1. PbTe₃ (P4/mmm), (111) face, top layer half a layer of PbTe, then 2 Te: r2SCAN+rVV10 Pb surface-atom displacement along the outward normal, referenced to the slab center -0.13 Å, Te surface-atom displacement along the outward normal, referenced to the slab center -0.04 Å
2. Mg₂ZnTe₃ (Cc), fluorine substituting for tellurium, Wyckoff position 4a at (0.38, 0.08, 0.14), chemical potentials most favourable to the defect: r2SCAN+rVV10 with HSE06 band edges formation energy at the VBM for charge state +1 0.36 eV, formation energy at the VBM for charge state -1 4.00 eV, formation energy at the VBM for charge state -2 7.14 eV, formation energy at the VBM for charge state -3 10.16 eV
3. Cu₂WO₄ (P1̄), nitrogen substituting for oxygen, Wyckoff 2i, x = 0.13, y = 0.66, z = 0.6, growth conditions giving the defect its lowest formation energy: r2SCAN with HSE06 band edges (remark: further charges may be stable) formation energy (EF = Eg/2) 2.35 eV
4. ordered Sr₀.₅Ca₀.₅MoO₄ (I4̄m2), (101) face, top layer O, then Mo, O and 2 O, from the bulk band edges: r2SCAN VBM depth below vacuum 9.53 eV
5. half-Heusler NbRuSb, (111) face, top layer Nb, then Ru: r2SCAN vacuum work function 3.40 eV
6. Mg2ZnCl6 (P-31m): r2SCAN+rVV10 calculated 1L band gap 5.89 eV, calculated Eg,dir (monolayer) 5.95 eV
7. trirutile cobalt(II) tantalate, (100) face, top layer 3 O, then CoTa₂, from the bulk band edges: r2SCAN+U VBM depth below vacuum 8.09 eV
8. MoSTe (P63/mmc), random alloy: r2SCAN+rVV10 heat of formation -0.62 eV/atom